formula; symmetry; case; functional; remark; highest phonon wavenumber at q = 0 (without LO–TO splitting) [1/cm]
orthorhombic beryllium mercury zinc sulfide BeHgZnS3; Imm2, #44; -; PBEsol; without LO-TO splitting; 538
monoclinic AgHg2GaSe2S2; Cm, #8; on the lattice of AgHg2InSe2S2; r2SCAN; without LO-TO splitting; 318